We ran r2SCAN meta-GGA on an O atom (bonded to 2 In and 1 Ga; 3.46 Å from the defect) at an O vacancy holding one H (charge -1; as H on metal; the missing O was bonded to 1 In and 3 Zn; nearest metals In at 1.6 Å, In at 1.8 Å, Zn at 2.0 Å, Zn at 3.6 Å and In at 3.9 Å) in a-InGaZnO$_{4}$ obtained at a quenching rate of 270 K ps⁻¹ (remark: not checked against measurements; a learned potential made the glass; metals trap two of the electrons, and in HSE06 such forms are almost never as stable as charge +1; includes a lasting rearrangement of the glass; without the cell's charged background, about 0.2 eV higher per unit of positive charge; with the core hole its sign may differ) and found that its O 1s binding energy shift in the initial-state approximation, relative to the O mean in the pristine film is 0.15 eV and its O 1s binding energy shift without final-state effects, relative to the same atom in the absence of the defect is 0.01 eV.